Computed values

With r2SCAN+SOC, we obtain for AuSr2 (space group Pnnm, orthorhombic) ((010) biaxial strain, ε = -1.2%) a volume of 40.8 Å³/atom. With PBEsol, we obtain for S3Sr (space group Pc, monoclinic) (remark: doubtful) a mean electronic relative permittivity of 6.123 and a long-wavelength refractive index (mean over directions) of 2.474. With r2SCAN+D3(BJ), we obtain for ordered SnS1.5Te0.5 (space group P-3m1, trigonal) ((0001) biaxial strain, ε = -0.5%) a strain normal to the (0001) plane of 0.458 %. Calculations on Hf3Se2 (space group I4/mmm, tetragonal) (+1.5% axial strain in the [110] direction) with HSE06+D3(BJ) yield a volume of 19.9 Å³/atom. With LDA, we obtain for InMgPt (space group F-43m, cubic) a density of states within about 0.2 eV of the Fermi level of 0.435 states/eV per atom, a mean Fermi velocity of 9.123 10⁵ m/s, a shear modulus (Hill average) of 25.07 GPa, a Young's modulus (Hill average) of 69.44 GPa, an elastic constant C11 of 136.2 GPa and an elastic constant C12 of 82.68 GPa. With r2SCAN, we obtain for BaFScTe2 (space group P4/mmm, tetragonal) a volume of 28.4 Å³/atom. With r2SCAN, we obtain for AuTa (space group P4/nmm, tetragonal) a volume of 17.6 Å³/atom. With PBEsol, we obtain for Al2InP2Sb (space group P3m1, trigonal) ((0001) biaxial strain, ε = +2.4%) a volume of 25.3 Å³/atom. Calculations on AsBaPRh2 (space group I4mm, tetragonal) with PBEsol+DMFT yield a largest lasting moment of a d shell in the paramagnet of 0.086 μB, a largest instantaneous moment of a d shell of 1.208 μB and a mass enhancement of the quasiparticles of 1.068. With rMS-RPBEl, we obtain for Mn3Pd (space group Pm-3m, cubic) a density of states within about 0.2 eV of the Fermi level of 1.097 states/eV per atom, a mean Fermi velocity of 3.366 10⁵ m/s, a spin polarisation near the Fermi level of 9.45 % and a largest spin moment on one atom of 1.098 μB. Calculations on AsKLi2 (space group R3m, rhombohedral) with M08-HX yield a calculated smallest direct gap of 2.253 eV. Calculations on Pt2AgB (space group R3m) with r2SCAN yield a density of states within about 0.2 eV of the Fermi level of 0.222 states/eV per atom, a mean Fermi velocity of 7.381 10⁵ m/s, a Drude plasma energy (mean over directions) of 5.203 eV, a Drude plasma energy (in the basal plane) of 5.075 eV, a Drude plasma energy (along c) of 5.449 eV and a resistivity times mean free path, ρλ (mean over directions) of 16.54 10⁻¹⁶ Ω m².